Computed values

* Bi in Rh at 400 °C and −0.5 GPa: VASP (PBE) (remark: positive pressure is hydrostatic tension) exchange barrier 0.560 eV, impurity relaxation volume 9.51 Å3, attempt rate 2.08 THz, log10 impurity diffusivity [cm^2/s] -21.78
* dilute Hf in Rh (770 °C, +0.2 GPa): DFT (PBEsol) (remark: positive pressure is hydrostatic tension) exchange barrier 1.03 eV, attempt rate 2.86 THz